Simulation summary

We ran HSE06-D3(BJ)//r2SCAN+rVV10 on the etch step (*N)SnF3 + HCl(g) → *NH + SnClF3(g) (HCl breaking the last Sn-N back bond; once the site has reacted with 2 HF; Sn in place of the reacting Si atom; the site also has a dative bond to *NH; the site also has a dative bond to *NH2) on β-Si$_{3}$N$_{4}$(0001) with NH$_{2}$ and NH coverages of 6.0 and 6.0 nm⁻² (1.50 nm² cell) and found that its calculated gap of the thin slab with its surface states (before the step) is 4.84 eV, its highest occupied level of the slab (before the step, relative to vacuum) is -5.92 eV, its lowest unoccupied level of the slab (before the step, relative to vacuum) is -1.08 eV, its calculated gap of the thin slab with its surface states (after the step, with any gaseous product gone) is 4.16 eV, its highest occupied level of the slab (after the step, with any gaseous product gone, relative to vacuum) is -4.89 eV and its lowest unoccupied level of the slab (after the step, with any gaseous product gone, relative to vacuum) is -0.72 eV.